Simulation summary

(0001) face of alpha-quartz SiO₂ bearing 9.7 geminal silanols per square nanometer, etch step (*O)2SiF2 + HF(g) + MeOH(g) → (*O)SiF3 + *OH + CH3OH(g) (HF breaking the Si-O back bond, with MeOH as the proton's relay), simulation cell of 1.44 nm² by HSE06-D3(BJ)//r2SCAN+rVV10 with a ωB97M-V cluster correction (remark: not checked against measurements; a better way to the gas may need less) → desorption energy E_des of the volatile product 0.47 eV
hydroxylated β-Ga2O3(010), with 5.8 terminal OH and 5.8 bridging OH per nm², reaction O-Sn(NMe2)3* + H2O → O-Sn(NMe2)2(OH)* + HNMe2 (co-reactant's ligand exchange; following O-H* + Sn(NMe2)4 → O-Sn(NMe2)3* + HNMe2; the grafted Sn is bonded to one O and one OH of the surface), 1.37 nm² cell by ωB97M-V//r2SCAN+rVV10 (remark: not checked against measurements; includes a rearrangement after desorption; the reference surface relaxed to a lower form) → desorption energy of the gas-phase product -0.19 eV
GaN(101̄0) passivated with a single NH₂ on every outermost Ga and a single H on every outermost N, etch step *Ga + *NH2 + HF(g) → *Ga-F + NH3(g) (HF turning NH2 into NH3; once the site has reacted with 1 HF), simulation cell of 0.99 nm² by r2SCAN+rVV10 (remark: not checked against measurements; a better way to the gas may need less) → desorption energy E_des of the volatile product 0.35 eV
Ru(101̄0) with 1.1×10¹⁴ cm⁻² F adsorbed on the terrace, etch step *RuO + *F → RuOF(g) (the Ru is an adatom, and takes F from the terrace), surface area of 0.92 nm² per cell by r2SCAN+rVV10 (remark: not checked against measurements; r2SCAN+rVV10's magnetism here may be an artefact; the open-shell product is less sure) → E_des of the product from its lowest-energy adsorbed state found 6.35 eV
chlorinated α-Al₂O₃(0001) with surface densities of 5.1 nm⁻² terminal Cl and 5.1 nm⁻² bridging OH, reaction O-H* + HfCl4 → O-HfCl3* + HCl (first ligand exchange), in-plane supercell area of 1.37 nm² by r2SCAN+rVV10 (remark: not checked against measurements; includes a rearrangement after desorption) → E_des of the gas-phase product -0.21 eV
Cl-passivated Si(001)-2×1, reaction P(SiH3)3(g) + Cl* → P(SiH3)2* + SiH3Cl(g) (exchange with a surface group; the two bonds swap partners) at a surface Si atom, in-plane supercell area of 2.36 nm² by HSE06-D3(BJ)//r2SCAN+rVV10 with a CCSD(T) cluster correction (remark: not checked against measurements; includes a rearrangement after desorption) → E_des of the gas-phase product -0.25 eV
amorphous AlOF, ligand transfer F* + SiHCl(CH3)2 → H* + SiFCl(CH3)2, which hands H to a top Al atom (originally bonded to 4 F and 2 O), surface area of 1.39 nm² per cell by rev-vdW-DF2//r2SCAN+rVV10 (remark: not checked against measurements; includes a rearrangement after desorption; one site of one small amorphous model; the starting site has a lower form) → desorption energy of the volatile product -0.25 eV
dimerized Si₀.₅Ge₀.₅(100) with OH at the Si end and H at the Ge end of each dimer, on alternating sides of the row, etch step (*Ge)2(*GeH)Si(OH) + HF(g) + H2O(g) → (*Ge)(*GeH)SiF(OH) + *GeH + H2O(g) (HF breaking the Si-Ge back bond, with H2O as the proton's relay), Si site, starting coordination 1 O (1.66 Å) + 3 Ge (2.39, 2.39, 2.46 Å), rupture of the 2.39 Å bond, lateral cell area 1.22 nm² by rev-vdW-DF2//r2SCAN+rVV10 (remark: not checked against measurements; a better way to the gas may need less; one random arrangement of the alloy) → desorption energy E_des of the volatile product 0.55 eV
otherwise clean InN(101̄0) surface, reaction NH3(g) + C2H5* → NH2* + C2H6(g) (exchange with a surface group; the molecule's H atom bonds to the surface group's C atom, and the rest of the molecule stays on the surface) at a surface In atom, next to an H-covered N atom, in-plane cell area 1.61 nm² by rev-vdW-DF2//r2SCAN+rVV10 (remark: not checked against measurements; includes a rearrangement after desorption) → desorption energy of the gas-phase product -0.36 eV
otherwise clean GaAs(111)B-2×2, reaction C(CH3)3* → H* + CH2C(CH3)2(g) (β-hydride elimination; the group's β H atom goes to the As atom that bore the alkyl) at two atoms of one trimer (As-C(CH3)3 and bare As), A = 1.66 nm² per surface cell by RPBE//r2SCAN+rVV10 (remark: not checked against measurements; other bonds change too) → desorption energy of the gas-phase product -0.20 eV
Ge(100)-(2×1) with mixed SH/H termination, one SH and one H on every dimer, all SH on a common side of the row, etch step (*Ge)2(*GeH)Ge(SH) + H2O(g) + H2O(g) → (*Ge)(*GeH)Ge(OH)(SH) + *GeH + H2O(g) (H2O breaking the Ge-Ge back bond, with a second H2O as the proton's relay), one Ge atom whose starting neighbours are S at 2.26, Ge at 2.45, Ge at 2.46 and Ge at 2.50 Å, A = 1.28 nm² by HSE06-D3(BJ)//r2SCAN+rVV10 (remark: not checked against measurements; a better way to the gas may need less) → desorption energy of the volatile product 0.52 eV
bare In0.5Ga0.5As(110), etch step *AsH2 + *AsH → *As + AsH3(g) (AsH3 forming from AsH2 and a neighbouring AsH; once the site has reacted with 3 HBr), 1.46 nm² cell by r2SCAN+rVV10 (remark: not checked against measurements; a better way to the gas may need less; the alloy is an ordered stand-in; the product's form varies between like surfaces) → desorption energy E_des of the volatile product 0.86 eV
chlorinated (1̄11) facet of m-HfO₂ carrying 9.2 Cl per square nanometre, ligand transfer Cl* + HCOOH → HCOO* + HCl, which hands HCOO to a top Hf atom (originally bonded to 4 O and 3 Cl), surface area of 1.31 nm² per cell by rev-vdW-DF2//r2SCAN+rVV10 (remark: not checked against measurements; a far lower form of the product probably exists; includes a rearrangement after desorption; includes the strain of a crowded layer; the product has a lower form) → desorption energy of the volatile product -0.16 eV
β-Si₃N₄(0001) with respective NH₂ and NH surface densities of 6.0 and 6.0 nm⁻², reaction N-H* + SiBr4 → N-SiBr3* + HBr (first ligand exchange), in-plane supercell area of 1.50 nm² by HSE06-D3(BJ)//r2SCAN+rVV10 (remark: not checked against measurements; includes a rearrangement after desorption) → E_des of the gas-phase product -0.02 eV
hydroxylated hexagonal La₂O₃(0001) at a coverage of 10.0 OH per nm², reaction O-H* + Zr(NMe2)4 → O-Zr(NMe2)3* + HNMe2 (first ligand exchange), A = 1.20 nm² per surface cell by r2SCAN+rVV10 (remark: not checked against measurements; includes a rearrangement after desorption) → desorption energy of the gas-phase product -0.13 eV